[HSE06 hybrid DFT] α-Al2O3 [R-3c], Ca on Al's site, charge 0, spin 1/2, about C1 symmetry, nucleus: O with 4 Al at 1.87 to 2.15 Å and 1 O at 2.12 Å, 2.12 Å from the atom with the most spin: ¹⁷O hyperfine coupling (A_xx + A_yy + A_zz)/3 = -60.7 MHz, electron–nuclear dipolar coupling constant T for ¹⁷O (A∥ = A_iso + 2T) = -75.4 MHz, quadrupolar coupling constant χ of oxygen-17 = -7.80 MHz, EFG asymmetry (V_xx − V_yy)/V_zz = 0.44, net spin within the atom's Voronoi cell = 0.456 electrons, s-projected spin magnetization within the atom's PAW sphere = 0.011 electrons
[one-shot HSE06 on r2SCAN+rVV10 orbitals and geometries] unsupported 6-cation-layer (101) slab cleaved from ferroelectric o-ZrO2 (Pca21), polar axis along c, 3 H2O adsorbed on each surface and 1 H⁺ transferred from the positive to the negative surface per 37 Å² cell (remark: this method missed its lab check; sensitive to the arrangement of H; the k-mesh can miss a band edge): IE from the bulk valence band edge (P⁺ face) = 6.19 eV